Computed values

crystal; symmetry; theory; N(EF) [per eV per atom]
BaMnP2Se8; P-3; r²SCAN+rVV10; 0.082